Task: estimate the r²SCAN+rVV10 result for the band of the antisymmetric Ru-C stretch of CH bonded to two C and Ru (mixed with the skeletal bend at CH bonded to two C and Ru; one mode per cell) at the reacting site before the step O-Ru(C5H5)* + H2O → O-Ru(OH)* + CpH (earlier: RuCp2 binds at O-H and loses Cp as CpH) on α-cristobalite SiO2(101) with 4.9 single silanols per nm² (1.6 nm² cell) (remark: not checked against measurements).
Answer: infrared intensity (per cell, field normal to the surface) 2.0 km/mol